compound; symmetry; functional; result
YHfSi; P4/nmm; DFT-r2SCAN; "interband contribution to ε2 at 0.5 eV 37; interband contribution to ε2 at 0.75 eV 34; interband contribution to ε2 at 1 eV 26; interband contribution to ε2 at 1.25 eV 15; interband contribution to ε2 at 1.5 eV 15; interband contribution to ε2 at 2 eV 16"
Mg2Ni12P7; P-6; DFT-r2SCAN; "interband contribution to ε2 at 3 eV 10; interband contribution to ε2 at 5 eV 7.0"
ScNi4P3; P4/mmm; DFT-r2SCAN; "interband contribution to ε2 at 0.5 eV 31; interband contribution to ε2 at 0.75 eV 20; interband contribution to ε2 at 1 eV 18; interband contribution to ε2 at 1.25 eV 15; interband contribution to ε2 at 1.5 eV 15; interband contribution to ε2 at 2 eV 13"
B2 FeCo; Pm-3m; DFT-r2SCAN; "interband contribution to ε2 at 3 eV 21; interband contribution to ε2 at 5 eV 4.5"
CaTiPt; P4/nmm; DFT-r2SCAN; "interband contribution to ε2 at 3 eV 8.9; interband contribution to ε2 at 5 eV 9.4"
Eu3InP3; Pnma; r2SCAN+rVV10; "interband contribution to ε2 at 0.5 eV 17; interband contribution to ε2 at 0.75 eV 14; interband contribution to ε2 at 1 eV 9.3; interband contribution to ε2 at 1.25 eV 6.2; interband contribution to ε2 at 1.5 eV 4.0; interband contribution to ε2 at 2 eV 3.4"
La2RhTl8; P4/mmm; DFT-r2SCAN; "interband contribution to ε2 at 0.5 eV 102; interband contribution to ε2 at 0.75 eV 71; interband contribution to ε2 at 1 eV 56; interband contribution to ε2 at 1.25 eV 44; interband contribution to ε2 at 1.5 eV 29; interband contribution to ε2 at 2 eV 17"
PdCuAuIn; F-43m; DFT-r2SCAN; "interband contribution to ε2 at 0.5 eV 15; interband contribution to ε2 at 0.75 eV 3.7; interband contribution to ε2 at 1 eV 1.6; interband contribution to ε2 at 1.25 eV 0.89; interband contribution to ε2 at 1.5 eV 0.55; interband contribution to ε2 at 2 eV 1.8"
Nb12Ga3Ge; Pmmm; DFT-r2SCAN; "interband contribution to ε2 at 0.5 eV 109; interband contribution to ε2 at 0.75 eV 54; interband contribution to ε2 at 1 eV 29; interband contribution to ε2 at 1.25 eV 32; interband contribution to ε2 at 1.5 eV 31; interband contribution to ε2 at 2 eV 28"
Na2PdAuIn4; Amm2; DFT-r2SCAN; "interband contribution to ε2 at 3 eV 8.9; interband contribution to ε2 at 5 eV 3.4"
FeNiGaAl; Pmmm; DFT-r2SCAN; "interband contribution to ε2 at 0.5 eV 48; interband contribution to ε2 at 0.75 eV 64; interband contribution to ε2 at 1 eV 50; interband contribution to ε2 at 1.25 eV 35; interband contribution to ε2 at 1.5 eV 34; interband contribution to ε2 at 2 eV 19"
NaRuO2; C2/m; DFT-r2SCAN; "interband contribution to ε2 at 0.5 eV 12; interband contribution to ε2 at 0.75 eV 14; interband contribution to ε2 at 1 eV 8.2; interband contribution to ε2 at 1.25 eV 5.6; interband contribution to ε2 at 1.5 eV 4.5; interband contribution to ε2 at 2 eV 0.27"
YMg3Au2; Pmc21; DFT-r2SCAN; "interband contribution to ε2 at 3 eV 7.3; interband contribution to ε2 at 5 eV 3.8"
Zr5Co4Ru; P4/mmm; DFT-r2SCAN; "interband contribution to ε2 at 3 eV 19; interband contribution to ε2 at 5 eV 12"
Ca3MgAl; Cmcm; DFT-r2SCAN; "interband contribution to ε2 at 0.5 eV 69; interband contribution to ε2 at 0.75 eV 44; interband contribution to ε2 at 1 eV 25; interband contribution to ε2 at 1.25 eV 24; interband contribution to ε2 at 1.5 eV 15; interband contribution to ε2 at 2 eV 9.0"
NbCuZn; I4mm; DFT-r2SCAN; "interband contribution to ε2 at 0.5 eV 112; interband contribution to ε2 at 0.75 eV 51; interband contribution to ε2 at 1 eV 26; interband contribution to ε2 at 1.25 eV 17; interband contribution to ε2 at 1.5 eV 13; interband contribution to ε2 at 2 eV 9.9"
LaCu3In2; Cmmm; DFT-r2SCAN; "interband contribution to ε2 at 0.5 eV 55; interband contribution to ε2 at 0.75 eV 38; interband contribution to ε2 at 1 eV 26; interband contribution to ε2 at 1.25 eV 25; interband contribution to ε2 at 1.5 eV 24; interband contribution to ε2 at 2 eV 17"
CoPd2Se4; Imma; DFT-r2SCAN; "interband contribution to ε2 at 0.5 eV 32; interband contribution to ε2 at 0.75 eV 39; interband contribution to ε2 at 1 eV 27; interband contribution to ε2 at 1.25 eV 26; interband contribution to ε2 at 1.5 eV 23; interband contribution to ε2 at 2 eV 19"
SrCa2YbSb2O; I4mm; r2SCAN+rVV10; "interband contribution to ε2 at 3 eV 9.4; interband contribution to ε2 at 5 eV 7.7"
ordered YIn1.5Ga1.5; Pmmm; DFT-r2SCAN; "interband contribution to ε2 at 0.5 eV 59; interband contribution to ε2 at 0.75 eV 26; interband contribution to ε2 at 1 eV 35; interband contribution to ε2 at 1.25 eV 40; interband contribution to ε2 at 1.5 eV 39; interband contribution to ε2 at 2 eV 28"
V2MoRh3; P4/mmm; DFT-r2SCAN; "interband contribution to ε2 at 0.5 eV 51; interband contribution to ε2 at 0.75 eV 33; interband contribution to ε2 at 1 eV 30; interband contribution to ε2 at 1.25 eV 37; interband contribution to ε2 at 1.5 eV 40; interband contribution to ε2 at 2 eV 45"
LaRu2Ge2; I4/mmm; DFT-r2SCAN; "interband contribution to ε2 at 3 eV 12; interband contribution to ε2 at 5 eV 9.7"
Ta15Ru; Pm-3m; DFT-r2SCAN; "interband contribution to ε2 at 3 eV 16; interband contribution to ε2 at 5 eV 13"
CaNi4Bi12; Im-3; r2SCAN+rVV10; "interband contribution to ε2 at 3 eV 19; interband contribution to ε2 at 5 eV 5.3"
PrPt4In; F-43m; DFT-r2SCAN; "interband contribution to ε2 at 0.5 eV 52; interband contribution to ε2 at 0.75 eV 59; interband contribution to ε2 at 1 eV 26; interband contribution to ε2 at 1.25 eV 36; interband contribution to ε2 at 1.5 eV 23; interband contribution to ε2 at 2 eV 29"
YZnSn2; P4/mmm; DFT-r2SCAN; "interband contribution to ε2 at 3 eV 12; interband contribution to ε2 at 5 eV 7.2"
ZrW5Mo6; Immm; DFT-r2SCAN; "interband contribution to ε2 at 0.5 eV 73; interband contribution to ε2 at 0.75 eV 32; interband contribution to ε2 at 1 eV 31; interband contribution to ε2 at 1.25 eV 34; interband contribution to ε2 at 1.5 eV 33; interband contribution to ε2 at 2 eV 23"
Ba2MgAg7; P-4m2; DFT-r2SCAN; "interband contribution to ε2 at 0.5 eV 40; interband contribution to ε2 at 0.75 eV 42; interband contribution to ε2 at 1 eV 36; interband contribution to ε2 at 1.25 eV 28; interband contribution to ε2 at 1.5 eV 19; interband contribution to ε2 at 2 eV 10"
D023 TiAl3; I4/mmm; DFT-r2SCAN; "interband contribution to ε2 at 3 eV 18; interband contribution to ε2 at 5 eV 17"
YZr2As3; Immm; DFT-r2SCAN; "interband contribution to ε2 at 3 eV 13; interband contribution to ε2 at 5 eV 9.8"
SmIr2Si2; I4/mmm; DFT-r2SCAN; "interband contribution to ε2 at 0.5 eV 23; interband contribution to ε2 at 0.75 eV 25; interband contribution to ε2 at 1 eV 26; interband contribution to ε2 at 1.25 eV 25; interband contribution to ε2 at 1.5 eV 17; interband contribution to ε2 at 2 eV 15"
Ba3Ni(CN)3; P63/m; DFT-r2SCAN; "interband contribution to ε2 at 3 eV 2.3; interband contribution to ε2 at 5 eV 1.9"